crystal	case	method	mean bond length ⟨d(Cu–N)⟩ [Å]	mean bridged Cu-Cu distance [Å]	shortest intermolecular d(O···H) [Å]	shortest intermolecular d(C···H) [Å]	smallest intermolecular H–H separation [Å]	shortest intermolecular d(Cu···C) [Å]
solid Cu2(C8H17N2O)2 (C8H17N2O has SMILES COC(=NC(C)C)[N-]C(C)C)	molecular crystal, space group P-1, Z = 4 in the primitive cell	rev-vdW-DF2	1.873	2.459	2.34	2.75	2.23	3.43